First-principles data

[HSE06] Si vacancy near the interface of nitrided SiO2 on the polar faces of 4H-SiC, interface 1, nitrided SiO2 against the Si face ((0001)) of 4H-SiC, 3.2 Å into the 4H-SiC (remark: one site in one model; the defect moves or rebonds away from this site; its rebonding leaves an atom further out short of a bond; a broken-symmetry spin state; this method missed its lab check): transition level above valence band of 4H-SiC (+1/0) = 1.80 eV